ωB97M-V//PBE0-D3(BJ) gives the gas-phase reaction Nb(OtBu)5 → Nb(OH)(OtBu)4 + Me2C=CH2 (remark: not checked against measurements) a molar enthalpy of reaction, Δ_rH_m, at 298 K of 62.9 kJ mol⁻¹, a Gibbs free energy of reaction at 298 K and 1 bar of 5 kJ mol⁻¹, a Gibbs free energy of reaction at 500 K and 1 bar of -37 kJ mol⁻¹ and a Gibbs free energy of reaction at 700 K and 1 bar of -78 kJ mol⁻¹.
ωB97M-V/SMD//B3LYP-D4 with no outer waters predicts that [IrCl5(H2O)]⁻(aq) (octahedral, doublet) has a highest occupied molecular orbital (HOMO) energy of -9.507 eV, a LUMO eigenvalue (state may have diffuse character) of -2.746 eV, a continuum solvation energy of -228.9 kJ mol⁻¹ and a dipole moment in the center-of-mass frame of 8.68 D.
ωB97X-D3(BJ) gives gaseous TaCl5(SMe2)⁺ (doublet, in loosely held pieces, cation of: pentachloro(dimethyl sulfide)tantalum) (remark: DFT may falsely share the charge between the ion's pieces) a closest Ta-Cl distance of 2.239 Å and a R_Ta–S of 4.018 Å.
LAK on r2SCAN geometries predicts that a Ga atom (bonded to 4 O; 3.26 Å from the defect) at interstitial H (charge +1; as a hydroxyl; nearest metals In at 2.6 Å, In at 2.7 Å, In at 2.7 Å, In at 3.0 Å and Ga at 3.0 Å) in amorphous In-Ga oxide (In:Ga = 1:1) (remark: such values missed their lab check; a learned potential made the glass; includes a lasting rearrangement of the glass) has a C_Q(⁷¹Ga) of 11.9 MHz.